| crystal | system | method | remark | harmonic wavenumber [cm-1] |
|---|---|---|---|---|
| (101)-oriented alpha-cristobalite SiO2 with 4.9 Q3 Si-OH surface sites per nm² | band of the rock of CH3 bonded to C (mixed with the rock of CH2 bonded to C and N; N-C stretch of CH2 bonded to C and N; the highest in wavenumber of 7 such; one mode per cell) at the reacting site after the step O-H* + Hf(NEt2)4 → O-Hf(NEt2)3* + HNEt2, in-plane cell area of 1.6 nm² | r2SCAN+rVV10 | such values missed their lab check in r2SCAN+rVV10; the product may have lower forms | 1210 |